First-principles data

With hybrid DFT (HSE06), we obtain for CMoTi (space group R3m, #160) an average DOS within approximately ±0.4 eV of the Fermi level of 0.486 states/eV per atom.

Calculations on Lu substituting for W (12-fold site) in W (space group Pm-3n) (1 in 32) with HISS yield an average DOS within approximately ±0.4 eV of the Fermi level of 0.372 states/eV per atom.

Calculations on CRu2YZn2 (space group P4/mmm, #123) with HISS yield an average DOS within approximately ±0.4 eV of the Fermi level of 0.316 states/eV per atom.

With GAM, we obtain for a neutral gallium-site vacancy in Fe2GaNi (space group P4/mmm, #123) (32 atoms per supercell) an average DOS within approximately ±0.4 eV of the Fermi level of 0.772 states/eV per atom, a spin polarization near the Fermi level of -61.46 %, a net magnetic moment of the simulation cell (spin only) of 44.56 μB and a largest single-site spin moment (m_max) of 2.735 μB.

With r2SCAN+rVV10, we obtain for Au3Ca2SnZn4 (space group C222, #21) an average DOS within approximately ±0.4 eV of the Fermi level of 0.381 states/eV per atom.

With DFT (PBEsol), we obtain for a neutral nickel-site vacancy (site 3 of 4) in Fe2Ni9Ta (space group P4/mmm, #123) (48 atoms per supercell) an average DOS within approximately ±0.4 eV of the Fermi level of 0.753 states/eV per atom, a spin polarization near the Fermi level of -41.81 %, a net magnetic moment of the simulation cell (spin only) of 37.68 μB and a largest single-site spin moment (m_max) of 3.046 μB.

Calculations on Ru8BeSn15 (space group Imm2) with rSCAN yield an average DOS within approximately ±0.4 eV of the Fermi level of 0.595 states/eV per atom.

Calculations on TiNi2Sn (space group Fm-3m) with DFT (LDA) yield an average DOS within approximately ±0.4 eV of the Fermi level of 0.679 states/eV per atom.

Calculations on a neutral cobalt-site vacancy in CoIrTa4 (space group P4/mcc, #124) (24 atoms per supercell) with N12 yield an average DOS within approximately ±0.4 eV of the Fermi level of 0.960 states/eV per atom.

With DFT (r2SCAN), we obtain for a substitutional ruthenium impurity at the cobalt site in AlCoFeNi (space group F-43m, #216) (1/8 substitution) an average DOS within approximately ±0.4 eV of the Fermi level of 0.595 states/eV per atom, a spin polarization near the Fermi level of -51.94 % and a largest single-site spin moment (m_max) of 3.187 μB.

With r2SCAN+rVV10, we obtain for NbMo2Se2Te4 (space group P3m1) an average DOS within approximately ±0.4 eV of the Fermi level of 0.491 states/eV per atom.

With r2SCAN+rVV10, we obtain for a substitutional gold impurity at the palladium site (14-fold site) in In3Mg2Pd4 (space group P-3m1, #164) (1/16 substitution) an average DOS within approximately ±0.4 eV of the Fermi level of 0.319 states/eV per atom.

Calculations on Al2NiRu (space group P4/mmm, #123) with DFT (PBEsol) yield an average DOS within approximately ±0.4 eV of the Fermi level of 0.283 states/eV per atom.

Calculations on neutral antisite chromium on the vanadium sublattice in Cr3V2 (space group I4/mmm, #139) (25 atoms per supercell) with optB88-vdW yield an average DOS within approximately ±0.4 eV of the Fermi level of 0.717 states/eV per atom.

With hybrid DFT (HSE06), we obtain for neutral interstitial scandium in Sc3Y5 (space group P4mm, #99) (32 atoms per supercell) an average DOS within approximately ±0.4 eV of the Fermi level of 1.280 states/eV per atom.

With DFT (PBEsol), we obtain for AuCa2Si3Zn4 (space group P-4m2, #115) an average DOS within approximately ±0.4 eV of the Fermi level of 0.258 states/eV per atom.

Calculations on a substitutional phosphorus impurity at the tellurium site (site 8 of 8) in Hf2NbTe8Ti (space group P1, #1) (1/16 substitution) with r2SCAN+D3(BJ) yield an average DOS within approximately ±0.4 eV of the Fermi level of 0.373 states/eV per atom.

With optB88-vdW, we obtain for Mg15Sb (space group P-6m2, #187) an average DOS within approximately ±0.4 eV of the Fermi level of 0.410 states/eV per atom.

With hybrid DFT (HSE06), we obtain for PtScTi (space group P-62m, #189) an average DOS within approximately ±0.4 eV of the Fermi level of 0.469 states/eV per atom.

Calculations on a substitutional iodine impurity at the sulfur site (next to 3 Mo) in Mo3NbS4Se4 (space group Pmm2, #25) (1/16 substitution) with rVV10 yield an average DOS within approximately ±0.4 eV of the Fermi level of 0.293 states/eV per atom.

With hybrid DFT (HSE06), we obtain for Sc2Fe4SiGeC2 (space group Amm2) an average DOS within approximately ±0.4 eV of the Fermi level of 0.441 states/eV per atom and a ΔH_mix relative to ScFe2SiC (Cmcm) and ScFe2GeC (Cmcm) of 163.2 meV per atom.

With hybrid DFT (HSE06), we obtain for Bi2Cs2La2Se (space group I4/mmm, #139) an average DOS within approximately ±0.4 eV of the Fermi level of 0.332 states/eV per atom.

Calculations on a substitutional lead impurity at the silver site in Ag4Sc (space group I4/m, #87) (doped with 4.17% lead) with DFT (r2SCAN) yield an average DOS within approximately ±0.4 eV of the Fermi level of 0.299 states/eV per atom.

Calculations on LaRh2Ti2 (space group I4/mmm, #139) with r2SCAN+rVV10 yield an average DOS within approximately ±0.4 eV of the Fermi level of 0.874 states/eV per atom.